Computed values

With r2SCAN on r2SCAN+rVV10 geometries, we obtain for an O atom (in C12H10Co2O6; bonded to C, and to Hf of the surface; O-C 1.17 Å, O-surface Hf 2.55 Å; one of 2 alike) of reacted dicobalt hexacarbonyl tert-butylacetylene (rearranged) on clean (-111) face of HfO2 in the monoclinic phase (θ = 0.76 nm⁻²) (remark: other products may be lower) a Bader charge of O (ground state) of -1.19 e and a range of the initial-state O 1s shifts over the like atoms (highest less lowest) of 0.40 eV. Calculations on an O atom (bonded to C and Si; one of 3 alike) of intact adsorbed (3-aminopropyl)triethoxysilane on Ru(0001) fully covered with fcc-site H (θ = 0.63 nm⁻²) with r2SCAN on r2SCAN+rVV10 geometries (remark: at best metastable, as a reacted form is lower) yield a Bader charge of O (ground state) of -1.40 e and a range of the initial-state O 1s shifts over the like atoms (highest less lowest) of 0.19 eV.